DFT results

rhombohedral Y2AlTe [R-3m]; r2SCAN meta-GGA; average volume per atom 28 Å³/atom
rhombohedral BiGeTe3 [R-3]; r2SCAN+rVV10; calculated E_gap 0.6 eV